First-principles data

compound  case  method  remark  core-level Ir 4f7/2 binding energy (from the Fermi level, calibrated to one measured line) [eV]  core-level Ir 4f7/2 binding-energy shift (relative to the substrate's own line) [eV]
Ir(111)-(2×2) with 0.25 ML of O in fcc sites  surface Ir atom (bonded to O and 9 Ir, and to Ge of the adsorbate; 1.2 Å below the adsorbate-free surface's top heavy atom; one of 3 alike) beside reacted GeCl4 (split into ClGe (on Ir) and 3 × Cl (on Ir)), coverage 0.98 per nm²  PBEsol ΔSCF on r2SCAN+rVV10 geometries  its lab check passed, but had no case like this; other products may be lower  60.69  -0.12